Computed values

At the rev-vdW-DF2 level, P2Te2S [#166] (remark: doubtful) shows a m_e* of 0.10 m₀.
At the rVV10 level, C12H4N2Te2 [P-1] shows a m_e* of 1.49 m₀.
At the hybrid DFT (HSE06) level, InB4N5 [#82] shows a m_e* of 0.58 m₀.
According to DFT (PBEsol), SrTiN2O8 [C2/c] (remark: doubtful) has a m_e* of 3.12 m₀.
According to hybrid DFT (HSE06), Rb2CaPbBr6 [#225] (on the lattice of Cs2CaPbBr6) has a m_e* of 0.44 m₀.
According to DFT (PBEsol), Cu2HgSiS4 [#121] (at 2 GPa) has a m_e* of 0.14 m₀.
At the optB88-vdW level, Ba3ZrSn2O9 [#123] (at 3 GPa) shows a m_e* of 0.25 m₀.
At the rev-vdW-DF2 level, dimorphite (tetraarsenic trisulfide) shows a m_e* of 0.81 m₀.
At the DFT (PBEsol) level, NaLiZnTe2 [I-4m2] shows a m_e* of 0.13 m₀.
According to DFT (LDA), Mg2Cd2HgTe5 [Cm] (+2% biaxial strain in the (001) plane, other dimensions held) has a m_e* of 0.08 m₀.
According to r2SCAN-L, WAlO4 [#12] (+2% biaxial strain in the (100) plane) (remark: doubtful) has a m_e* of 2.46 m₀.
According to DFT (r2SCAN), Pb3CdTe4 [#166] (+2.4% biaxial strain in the (0001) plane, other dimensions held) has a m_e* of 0.16 m₀.
At the DFT (r2SCAN) level, Sr2MnO3 [#15] (+1% biaxial strain in the (001) plane) (remark: not the ground state) shows a m_e* of 0.40 m₀.
At the HSE06+D3(BJ) level, C2H10N2S5 [#18] shows a m_e* of 1.22 m₀.
At the DFT (r2SCAN) level, InAl5As3P3 [#156] shows a m_e* of 0.33 m₀.
At the sX-LDA level, CaTaNO2 [#140] shows a m_e* of 0.33 m₀.
According to PBEsol+D3, C25H23NO [#5] (remark: doubtful) has a m_e* of 1.93 m₀.
According to HSE06+D3(BJ), Pd3Sb2S8 [#164] has a m_e* of 0.36 m₀.
At the DFT (r2SCAN) level, anticotunnite dilithium oxide (+1.5% uniaxial strain along [001]) (remark: doubtful: the differences between the cells may be largely numerical noise or rounding) shows a m_e* of 0.84 m₀.
At the vdW-DF3-opt1 level, C4H3F2N [#61] (at 3 GPa) shows a m_e* of 0.65 m₀.
At the HSE06+D3(BJ) level, ZrNAt [Pmmn] shows a m_e* of 0.41 m₀.
At the hybrid DFT (HSE06) level, CdAt2 [#122] shows a m_e* of 0.25 m₀.
At the WC level, NaSc2SbO6 [#146] shows a m_e* of 0.65 m₀.
According to DFT (PBEsol), Cs4F3Br [#47] has a m_e* of 0.41 m₀.
At the DFT (r2SCAN) level, MgSnCl6 [#148] shows a m_e* of 0.78 m₀.
At the DFT (r2SCAN) level, BaPdS2 [Cmcm] (-3% biaxial strain in the (001) plane) shows a m_e* of 0.59 m₀.
At the DFT (r2SCAN) level, Ba3SnTe4 [#25] shows a m_e* of 0.74 m₀.
According to mBJ, In2GaAlO6 [Cm] (+1% biaxial strain in the (010) plane, other dimensions held) has a m_e* of 0.35 m₀.
At the hybrid DFT (HSE06) level, Cd3HgTe4 [#42] shows a m_e* of 0.07 m₀.
According to DFT (r2SCAN), Ga2SiGeO6 [P31m] has a m_e* of 0.33 m₀.
At the rVV10 level, C22H10Cl4N2 [#2] (at 6 GPa) shows a m_e* of 1.03 m₀.
At the r2SCAN+D3(BJ) level, HfSn2PtSe8 [#10] shows a m_e* of 0.46 m₀.